DFT results

Calculations on TiLi6I8 (R-3m, rhombohedral) with r²SCAN+U+rVV10 yield an electron mass m* in the basal (ab) plane of 16 mₑ and an effective mass of electrons along the crystallographic c axis of 24 mₑ.